With DFT-HSE06, we obtain for an Al-vacancy defect near the interface of pseudomorphically strained Al0.5Ga0.5N on GaN(0001) (3.5 Å into the Al0.5Ga0.5N from interface 2, the N face, (000-1), of GaN against Al0.5Ga0.5N, at a site bonded to 4 N) (remark: one site in one model; this method missed its lab check) a trap energy ET − EV for the -1/-2 transition, with respect to the Al0.5Ga0.5N valence band of 2.11 eV, an EC − Et (-1/-2, Al0.5Ga0.5N) of 2.04 eV, a trap energy ET − EV for the -2/-3 transition, with respect to the GaN valence band of 2.06 eV, an EC − Et (-2/-3, GaN) of 1.15 eV, a trap energy ET − EV for the -2/-3 transition, with respect to the Al0.5Ga0.5N valence band of 2.48 eV and an EC − Et (-2/-3, Al0.5Ga0.5N) of 1.67 eV.